DFT results

A sheet of GaS (+1.2% biaxial strain in its plane) was studied in r2SCAN+D4, where its ΔE vs. the undeformed cell equals 2.517 meV per atom and its average in-plane stress (tensile positive) equals 1.318 N/m.
C15 TiCo2 (Fd-3m) (-1.5% uniaxial strain along [001]) was studied in EAM (force field), where its ΔE vs. the undeformed cell equals 1.386 meV per atom and its σ (uniaxial, tension positive) equals -2.187 GPa.
Within EAM (force field), purple plague (Al2Au) (+0.5% uniaxial strain along [111]) is found to have a ΔE vs. the undeformed cell of -0.197 meV per atom and a σ (uniaxial, tension positive) of -0.626 GPa.
SnGeO4 (P21/c) (-0.5% biaxial strain in the (001) plane) was studied in DFT-PBEsol, where its ΔE vs. the undeformed cell equals 0.684 meV per atom and its mean in-plane stress σ_∥ (positive = tensile) equals -1.699 GPa.
Si2C3 (I-4m2) (-1.2% uniaxial strain along [001]) was studied in LAK, where its ΔE vs. the undeformed cell equals 2.049 meV per atom and its σ (uniaxial, tension positive) equals -5.499 GPa.
Within rev-vdW-DF2, ReMo2TiS8 (P-6m2) (+4.5% shear strain between [11-20] and [1-100]) is found to have a ΔE vs. the undeformed cell of 4.989 meV per atom and a shearing stress (τ) of 2.097 GPa.
Within SevenNet-l3i5 (machine-learned potential), CrN (I4/mmm) (+2% uniaxial strain along [001]) is found to have a ΔE vs. the undeformed cell of 0.311 meV per atom and a σ (uniaxial, tension positive) of 0.603 GPa.
Within rigid-ion Morse (force field), Zn4Mg3O7 (R3m) (-1% biaxial strain in the (11-20) plane) is found to have a ΔE vs. the undeformed cell of 1.478 meV per atom and a mean in-plane stress σ_∥ (positive = tensile) of -1.988 GPa.
Within MACE-MPA-0 (machine-learned potential), CsKH6SnO6 (R3) (+3% biaxial strain in the (0001) plane) is found to have a ΔE vs. the undeformed cell of 0.847 meV per atom and a mean in-plane stress σ_∥ (positive = tensile) of 0.390 GPa.
natisite-type TiLi2SiO5 (+0.75% biaxial strain in the (001) plane) was studied in rigid-ion Morse (force field) (remark: doubtful: it relaxed to a cell whose proportions differ from the given one's by over 8%), where its ΔE vs. the undeformed cell equals 0.805 meV per atom and its mean in-plane stress σ_∥ (positive = tensile) equals 1.765 GPa.
Within PET-MAD-S 1.6 (machine-learned potential), HfTi2CN2 (I4mm) (+1.2% biaxial strain in the (001) plane) is found to have a ΔE vs. the undeformed cell of 5.639 meV per atom and a mean in-plane stress σ_∥ (positive = tensile) of 6.899 GPa.
Within MACE-MPA-0 (machine-learned potential), Ge5SiN8 (R-3m) (+2% biaxial strain in the (10-10) plane) is found to have a ΔE vs. the undeformed cell of 11.44 meV per atom and a mean in-plane stress σ_∥ (positive = tensile) of 8.909 GPa.
MoHfN2 (P-6m2) (+2.4% biaxial strain in the (11-20) plane, other dimensions held) was studied in PET-OMat-S (machine-learned potential), where its ΔE vs. the undeformed cell equals 26.59 meV per atom and its mean in-plane stress σ_∥ (positive = tensile) equals 15.40 GPa.
ordered Cd0.25Hg0.5Zn0.25Te (Pmm2) (+2.4% uniaxial strain along [001], other dimensions held) was studied in rev-vdW-DF2, where its ΔE vs. the undeformed cell equals 2.861 meV per atom and its σ (uniaxial, tension positive) equals 1.109 GPa.
Within MACE-MPA-0+D3(BJ) (machine-learned potential), SrPbZr2O6 (Pmm2) (-2.4% uniaxial strain along [010]) is found to have a ΔE vs. the undeformed cell of 5.098 meV per atom and a σ (uniaxial, tension positive) of -4.421 GPa.
Within CHGNet 0.3.0 (machine-learned potential), CoRh2CuAl8 (Cmmm) (-3% biaxial strain in the (100) plane) (remark: doubtful: it relaxed to a cell whose proportions differ from the given one's by over 8%) is found to have a ΔE vs. the undeformed cell of 11.47 meV per atom and a mean in-plane stress σ_∥ (positive = tensile) of -3.806 GPa.